First-principles data

PET-OMAD-S (machine-learned potential) predicts that tetragonal ordered Ga0.8In0.2As (I-4m2) has an elastic constant C44 of 43.57 GPa, a Poisson's ratio (Hill average) of 0.270, a Vickers hardness (empirical estimate) of 4.995 GPa, a longitudinal speed of sound in a polycrystal of 4.421 km/s, a transverse speed of sound in a polycrystal of 2.483 km/s and an elastic Debye temperature of 286.1 K.

PET-OMat-S (machine-learned potential) predicts that hexagonal GeInN2Nb4 (P-6m2) has an elastic constant C44 of 109.8 GPa, a Poisson's ratio (Hill average) of 0.305, a longitudinal speed of sound in a polycrystal of 5.647 km/s, a transverse speed of sound in a polycrystal of 2.991 km/s and an elastic Debye temperature of 402.1 K.